DFT results

α-cristobalite SiO₂(101) surface with 4.9 single silanol groups per nm², C atom (in C12H30HfN3; bonded to 2 H, N and C; one of 6 alike) of the adsorbed product of the step O-H* + Hf(NEt2)4 → O-Hf(NEt2)3* + HNEt2, 0.61 nm⁻² coverage by r2SCAN+rVV10 (remark: the product may have lower forms) -> d_min(C–H) 1.09 Å, longest C–H bond 1.10 Å, C-N bond distance 1.47 Å, bond distance R(C–C) 1.52 Å, Δz above the uppermost heavy atom of the adsorbate-free surface 1.2 Å